Calculated properties

With MACE-MPA-0 (machine-learned potential), we obtain for the (110) surface of Ir4Pt5 in I4/mmm (11.7 Å film) a surface energy of 2.68 J m-2.
Calculations on a (100)-oriented surface of hafnium tungsten titanium oxide (HfW2TiO8) in Imm2 (film thickness 10.1 Å) with BEEF-vdW (remark: doubtful: it includes the strain energy of another functional's geometry) yield a surface energy of 0.87 J m-2.
With PBEsol, we obtain for the (11-20) surface of CrTiHfN3 in P3m1 (6.1 Å film) (remark: not the ground state) a surface energy of 2.71 J m-2.
With HSE12, we obtain for the (001) surface of Sc3InN4 in Pmmn (12.7 Å film) (remark: doubtful: it includes the strain energy of another functional's geometry) a surface energy of 2.04 J m-2.